Within MS2, InNb$_{6}$Sn (space group Pm-3) (remark: doubtful: the cell and its end members may not have kept one structure) is found to have an energy relative to the composition-weighted average of Nb$_{3}$Sn and Nb$_{3}$In in their Pm-3n forms of 1.419 meV/atom.